With MACE-MPA-0+D3(BJ) (machine-learned potential), we obtain for Li3H3I2ClBr3 (Cm, no. 8) (biaxial ε∥ = +0.5%, (001) plane) an energy difference ΔE with respect to the unstrained lattice of 0.113 meV/atom and a half-trace of the in-plane stress tensor (compression negative) of 0.145 GPa.
Calculations on Cs3RbAu2P2 (Pm, no. 6) (+3% equibiaxial strain in (001), other strain components zero) with r²SCAN+SOC yield an energy difference ΔE with respect to the unstrained lattice of 7.002 meV/atom and a half-trace of the in-plane stress tensor (compression negative) of 1.002 GPa.
Calculations on Mg3BN3 (P4/mmm) (+2.4% uniaxial strain along [001]) with PET-OMat-S (machine-learned potential) yield an energy difference ΔE with respect to the unstrained lattice of 3.916 meV/atom and a stress along the uniaxial loading direction (positive for tension) of 4.837 GPa.
Calculations on HfNi5 (Cmmm) (+3% biaxial strain in the (100) plane, other dimensions held) with DFT-r2SCAN yield an energy difference ΔE with respect to the unstrained lattice of 27.49 meV/atom and a half-trace of the in-plane stress tensor (compression negative) of 11.32 GPa.
Calculations on TiNiSi4 (R-3m) (+1.5% uniaxial strain along [11-20]) with PET-OMat-S (machine-learned potential) yield an energy difference ΔE with respect to the unstrained lattice of 1.245 meV/atom and a stress along the uniaxial loading direction (positive for tension) of 1.793 GPa.
Calculations on chalcopyrite ZnSnAs2 (I-42d) (+0.5% biaxial strain in the (001) plane) with optPBE-vdW yield an energy difference ΔE with respect to the unstrained lattice of 0.259 meV/atom and a half-trace of the in-plane stress tensor (compression negative) of 0.363 GPa.
Calculations on SnO2 (Pbca) (+0.5% biaxial strain in the (001) plane) with DFT-r2SCAN yield an energy difference ΔE with respect to the unstrained lattice of 0.641 meV/atom and a half-trace of the in-plane stress tensor (compression negative) of 1.842 GPa.
With DFT-PBEsol, we obtain for CsAgMgTe2 (I-4m2, no. 119) (-1.5% axial strain in the [100] direction) an energy difference ΔE with respect to the unstrained lattice of 1.055 meV/atom and a stress along the uniaxial loading direction (positive for tension) of -0.692 GPa.
With rVV10, we obtain for 1T-platinum disulphide (biaxial ε∥ = -1.5%, (10-10) plane) an energy difference ΔE with respect to the unstrained lattice of 3.137 meV/atom and a half-trace of the in-plane stress tensor (compression negative) of -1.799 GPa.
Calculations on Zn5S4Te (P3m1, no. 156) (-1% axial strain in the [1-100] direction) with DFT-r2SCAN yield an energy difference ΔE with respect to the unstrained lattice of 0.596 meV/atom and a stress along the uniaxial loading direction (positive for tension) of -0.895 GPa.
Calculations on BaSr2ZnSi2O8 (P-3m1, no. 164) (biaxial ε∥ = -2.25%, (11-20) plane) with DFT-PBEsol yield an energy difference ΔE with respect to the unstrained lattice of 9.939 meV/atom and a half-trace of the in-plane stress tensor (compression negative) of -5.685 GPa.
With DFT-r2SCAN, we obtain for SrSnF6 (P312, no. 149) (under +3.6% shear between [11-20] and [1-100]) an energy difference ΔE with respect to the unstrained lattice of 0.400 meV/atom and a shear component of the stress tensor of 0.212 GPa.
With rVV10, we obtain for AuPS2 (Pm, no. 6) (+2% equibiaxial strain in (100), other strain components zero) an energy difference ΔE with respect to the unstrained lattice of 6.840 meV/atom and a half-trace of the in-plane stress tensor (compression negative) of 2.295 GPa.
With r²SCAN+D3(BJ), we obtain for 1T-TiS2 (P-3m1) (+2% uniaxial strain along [11-20]) an energy difference ΔE with respect to the unstrained lattice of 3.396 meV/atom and a stress along the uniaxial loading direction (positive for tension) of 2.835 GPa.
With MACE-MPA-0 (machine-learned potential), we obtain for Cu2ZnZrSe4 (I-42m) (+3% shear strain between [001] and [100]) an energy difference ΔE with respect to the unstrained lattice of 0.583 meV/atom and a shear component of the stress tensor of 0.269 GPa.
Calculations on PbSnSeTe (Amm2, no. 38) (biaxial ε∥ = +1%, (010) plane) with r²SCAN+rVV10 yield an energy difference ΔE with respect to the unstrained lattice of 1.004 meV/atom and a half-trace of the in-plane stress tensor (compression negative) of 0.560 GPa.
Calculations on GaAlN2 (P4/mmm, no. 123) (biaxial ε∥ = -2%, (100) plane) with PBEsol+D3(BJ) yield an energy difference ΔE with respect to the unstrained lattice of 14.57 meV/atom and a half-trace of the in-plane stress tensor (compression negative) of -13.64 GPa.
With DFT-r2SCAN, we obtain for Ba4PI4Br (C2/m, no. 12) (+1.6% equibiaxial strain in (100), other strain components zero) an energy difference ΔE with respect to the unstrained lattice of 2.866 meV/atom and a half-trace of the in-plane stress tensor (compression negative) of 0.585 GPa.
With PET-OMat-S (machine-learned potential), we obtain for Zr3TaC2N2 (R-3m, no. 166) (biaxial ε∥ = -1.5%, (0001) plane) an energy difference ΔE with respect to the unstrained lattice of 7.882 meV/atom and a half-trace of the in-plane stress tensor (compression negative) of -7.090 GPa.
With PET-OMAD-S (machine-learned potential), we obtain for AgCd2AlTe4 (I-42m, no. 121) (+3% equibiaxial strain in (001), other strain components zero) an energy difference ΔE with respect to the unstrained lattice of 15.78 meV/atom and a half-trace of the in-plane stress tensor (compression negative) of 2.441 GPa.
Calculations on TiSi3C4 (P3m1) (+1.6% uniaxial strain along [1-100]) with GFN1-xTB (tight binding) yield an energy difference ΔE with respect to the unstrained lattice of 2.644 meV/atom and a stress along the uniaxial loading direction (positive for tension) of 4.681 GPa.
With DFT-PBEsol, we obtain for FeSi-type ruthenium monosilicide (-0.5% axial strain in the [110] direction) an energy difference ΔE with respect to the unstrained lattice of 0.306 meV/atom and a stress along the uniaxial loading direction (positive for tension) of -1.516 GPa.
Calculations on Sn2Ge4SiC (Fmm2, no. 42) (+0.8% axial strain in the [001] direction) with SevenNet-0 (machine-learned potential) (remark: doubtful: it relaxed to a cell whose proportions differ from the given one's by over 8%) yield an energy difference ΔE with respect to the unstrained lattice of 0.191 meV/atom and a stress along the uniaxial loading direction (positive for tension) of 0.330 GPa.
Calculations on Ta2O5 (Pmmn) (-1.6% biaxial strain in the (100) plane) with r²SCAN+rVV10 yield an energy difference ΔE with respect to the unstrained lattice of 9.506 meV/atom and a half-trace of the in-plane stress tensor (compression negative) of -7.497 GPa.